[r2SCAN] beta-wolfram, dilute solid solution of platinum (remark: it replaces W): solution energy relative to the elemental solute = -0.24 eV, volume change ΔV = -2.0 Å³ per solute atom, strongest solute–vacancy binding energy among neighboring sites = 0.49 eV
[r2SCAN] cubic Ti3Sb, dilute solid solution of tungsten (remark: it replaces Sb; with a chemical potential of -1.78 eV for the replaced atom): solution energy relative to the elemental solute = -0.14 eV
[r2SCAN] CoGa3 in P42/mnm, no. 136, dilute solid solution of tin (remark: it replaces Ga; with a chemical potential of -0.14 eV for the replaced atom): solution energy relative to the elemental solute = 0.60 eV
[r2SCAN] C40 TaSi2 in P6222, dilute Sr solute (remark: it replaces Ta; with a chemical potential of -1.38 eV for the replaced atom): solution energy relative to the elemental solute = 3.92 eV